Simulation summary

Sc2Ru4GaAl (space group P4/mmm), Sn substituting for Ga, 1 in 4 | r2SCAN | density of states within about 0.4 eV of the Fermi level: 0.963 states/eV per atom